HSE predicts that Cd<sub>2</sub>PbSnBr<sub>4</sub>I<sub>4</sub> [P-1] (under biaxial strain of +2.25% in the (100) plane, other dimensions fixed) has a calculated band gap of 2.92 eV.